First-principles data

| Crystal | Space group | Case | Functional | Result |
|---|---|---|---|---|
| manganese metastannate | R-3 | in the unit cell of MgSnO₃ | PBEsol+DMFT | largest lasting moment of a d shell in the paramagnet 4.838 μB; largest instantaneous moment of a d shell 4.854 μB |
| FeMnB₂ | Amm2 | (001)-plane biaxial strain: +1.5% | PBEsol+DMFT | largest lasting moment of a d shell in the paramagnet 1.617 μB; largest instantaneous moment of a d shell 2.420 μB |
| 2H-chromium disulfide | - | - | PBEsol+DMFT | largest lasting moment of a d shell in the paramagnet 0.000 μB; largest instantaneous moment of a d shell 1.887 μB |
| ordered Hf₀.₅Ti₀.₅GeC₂ | P3m1 | - | PBEsol+DMFT | largest lasting moment of a d shell in the paramagnet 0.033 μB; largest instantaneous moment of a d shell 1.451 μB |
| B2 ZnMn | Pm-3m | on the lattice of TaMn | PBEsol+DMFT | largest lasting moment of a d shell in the paramagnet 3.241 μB; largest instantaneous moment of a d shell 3.422 μB |
| NbNS | Immm | - | PBEsol+DMFT | largest lasting moment of a d shell in the paramagnet 0.075 μB; largest instantaneous moment of a d shell 1.578 μB; mass enhancement of the quasiparticles 1.085 |
| Ru₂YSb₂ | I4/mmm | - | PBEsol+DMFT | largest lasting moment of a d shell in the paramagnet 0.043 μB; largest instantaneous moment of a d shell 1.424 μB; mass enhancement of the quasiparticles 1.098 |
| Ru₂LaSi₂N | I4/mmm | - | PBEsol+DMFT | largest lasting moment of a d shell in the paramagnet 0.065 μB; largest instantaneous moment of a d shell 1.421 μB; mass enhancement of the quasiparticles 1.108 |
| AgCuAsO4 | I-4 | +3% shear strain between [100] and [001] | PBEsol+DMFT | largest lasting moment of a d shell in the paramagnet 0.888 μB; largest instantaneous moment of a d shell 0.961 μB |
| RhCdF₆ | R-3 | - | PBEsol+DMFT | largest lasting moment of a d shell in the paramagnet 0.915 μB; largest instantaneous moment of a d shell 1.345 μB |
| SnNi | P6₃/mmc | - | PBEsol+DMFT | largest lasting moment of a d shell in the paramagnet 0.058 μB; largest instantaneous moment of a d shell 0.970 μB; mass enhancement of the quasiparticles 1.204 |
| CsCl-type iron monosilicide | - | - | PBEsol+DMFT | largest lasting moment of a d shell in the paramagnet 0.092 μB; largest instantaneous moment of a d shell 1.550 μB; mass enhancement of the quasiparticles 1.301 |